Calculated properties

Compound	System	Method	Remark	Log10 of the backward rate constant in s⁻¹ (300 °C, per site at unit coverages)
Ru(0001) surface step HCOOH(a) → CHOH(a) + O(a) (1.9 MeCp/nm² preadsorbed)	A = 1.59 nm²	harmonic transition-state theory on rev-vdW-DF2	this method missed its lab check on clean surfaces' barriers; an adsorbed state may be short-lived	1.9
the reaction MoH2Cp2* + H* → MoH2(Cp)* + CpH* on Mo(110)	-	harmonic transition-state theory on RPBE//rev-vdW-DF2	the saddle is only one stage's, and another may be higher; the barrier may be far too high, as the path may not begin at the reactant's lowest pose; DFT didn't follow the whole path	5.1
the reaction Rh(MeCp)* → Rh(cyclo[C(CH2)CHCHCHCH])* + H* on Rh(100)	-	harmonic transition-state theory on rev-vdW-DF2	this method missed its lab check on barriers; an adsorbate's ring lies on the surface, and has nearly left its metal; the barrier may be too low, as DFT didn't follow the whole path	5.0